Within ωB97M-V//ωB97X-D3(BJ), the gas-phase dissociative electron attachment e⁻ + HfF4(NH3) → HfF3(NH3) + F⁻ (remark: not checked against measurements) is found to have a thermodynamic energy threshold E_thr at 0 K of 3.73 eV.
the gas-phase dissociative ionization e⁻ + NHEt → C2H5⁺ + NH + 2 e⁻ (parent molecule: ethylaminyl radical) was studied in ωB97M-V//ωB97X-D3(BJ) (remark: not checked against measurements), where its thermodynamic energy threshold E_thr at 0 K equals 11.36 eV.
C2H6/α-cristobalite SiO2(101), single-silanol density 4.9 nm⁻² (adsorbed as the whole molecule, 0.61 per square nanometre) was studied in r2SCAN+rVV10, where its adsorbate net charge from Bader analysis equals 0.00 e and its ΔE_vac on adsorption equals -0.02 eV.
Within r2SCAN-D4/SMD//B3LYP-D4 with no outer waters, the aqueous conversion of [Cu(HSO4)(H2O)5]⁺ (octahedral, doublet, ligand bound by 1 sulfuryl O, protonated at sulfuryl O) to [Cu(HSO4)(H2O)4]⁺ (square pyramidal, doublet, ligand bound by 1 sulfuryl O, protonated at sulfuryl O) (balanced by liquid water; ligand, in any protonation state: sulfate) (remark: not checked against measurements) is found to have a Gibbs energy change under standard-state conditions at 25 °C of 10.4 kJ/mol.
gaseous PtCl4⁻ (doublet, anion of: platinum tetrachloride) was studied in ωB97X-D3(BJ), where its vibrational zero-point energy equals 0.132 eV, its min. harmonic vib. freq. equals 37 1/cm and its largest harmonic wavenumber equals 382 1/cm.
an unsupported 8-cation-layer HfO2 (-111) slab cleaved from the monoclinic P21/c phase (uncovered surfaces) was studied in r2SCAN+rVV10 (remark: this method missed its lab check), where its percent change in the distance between cation planes 1 and 2 with respect to the bulk (counting inward from each surface and averaging the two) equals 0.5 %, its percent change in the distance between cation planes 2 and 3 with respect to the bulk (counting inward from each surface and averaging the two) equals 0.1 %, its percent change in the distance between cation planes 3 and 4 with respect to the bulk (counting inward from each surface and averaging the two) equals 0.1 % and its percent change in the distance between cation planes 4 and 5 with respect to the bulk (counting inward from each surface and averaging the two) equals 0.0 %.
Within harmonic transition-state theory on rev-vdW-DF2, the reaction PhEt* → cyclo[C(CHCH3)CHCHCHCHCH]* + H* on Mo(321) (PhEt: ethylbenzene) (remark: this method missed its lab check on barriers) is found to have a log10(k1/s⁻¹), forward step, T = 200 °C of 11.9, a log10(k1/s⁻¹), forward step, T = 300 °C of 12.1, a log10(k1/s⁻¹), forward step, T = 400 °C of 12.3, a log10 of the reverse reaction rate per site in s⁻¹ at unit coverages and 300 °C of 3.0 and a log10 of the reactive sticking coefficient at 300 °C of 0.0.
Within r2SCAN+rVV10 on rescaled r2SCAN geometries, H migration by the interstitial mechanism in ZrSi2 [Cmcm] (remark: not checked against measurements) is found to have a migration energy for three-dimensional diffusion excluding zero-point energy of 0.66 eV and an Em for 3D diffusion (incl. r2SCAN ZPE) of 0.64 eV.
Within ωB97M-V//ωB97X-D3(BJ), the gas-phase dissociation HfCl4(NMe3)⁺ (in loosely held pieces) → HfCl3(NMe3) + Cl⁺ (remark: not checked against measurements) is found to have a ΔE of dissociation at 0 K of 9.59 eV.
A Ga atom (neighbours O at 1.79, 1.84 and 1.89 Å; H at 1.70 Å; nearest metal Zn at 2.90 Å; 1.7 Å from the defect) at an O vacancy holding one H (charge 0; as H on metal; the missing O was bonded to 2 Ga and 2 Zn; nearest metals Zn at 1.9 Å, Ga at 2.1 Å, Ga at 2.1 Å, Zn at 2.3 Å and Zn at 3.2 Å) in amorphous Ga-Zn oxide (Ga:Zn = 1:1) was studied in r²SCAN (remark: not checked against measurements; a learned potential made the glass; this method's Ga and In couplings were 30 to 70% too small in two measured radicals; the isotropic part lacks core polarization; this form is never the stable one in HSE06), where its isotropic hyperfine coupling a_iso of gallium-69 equals 30.6 MHz, its smallest-magnitude ⁶⁹Ga A-tensor principal value equals 27.7 MHz, its intermediate-magnitude ⁶⁹Ga A-tensor principal component equals 28.2 MHz and its largest-magnitude principal value of the ⁶⁹Ga hyperfine tensor equals 36.0 MHz.
a 3-atom W cluster on β-Si3N4(0001) with 6.0 Si-H and 6.0 NH per nm² (lowest-energy structure found, surface reactions included) was studied in r2SCAN+rVV10 (remark: this method missed its lab check; it reacts with the surface, and a lower structure may well be missing), where its average adatom–adatom binding energy per atom of the cluster, isolated-adatom reference (positive = attractive) equals 2.98 eV, its excess energy per atom relative to the bulk metal equals 3.38 eV and its per-atom atomization energy of the supported cluster, to free atoms and the bare surface equals 4.97 eV.
Within HSE06 on r2SCAN+rVV10 geometries, wurtzite Al0.67Sc0.33N with 18.8% Zn on the cation sublattice compensated by V_N on 6.25% of N sites (zero external stress, single Al23Sc16Zn9N45 SQS cell, concerted ferroelectric switching via layered hexagonal geometry) (remark: not checked against measurements) is found to have a ferroelectric switching energy barrier of 44.7 meV per formula unit.